* VWO4 (#65), ferromagnetic (010) planes stacked antiferromagnetically: r²SCAN (remark: doubtful: it includes the strain energy of another functional's geometry) energy relative to the ferromagnetic start 62.78 meV per V atom
* Mg2VO4 (Fd-3m), no spin: PBEsol+U (remark: doubtful: it includes the strain energy of another functional's geometry) energy relative to the ferromagnetic start 719.0 meV per V atom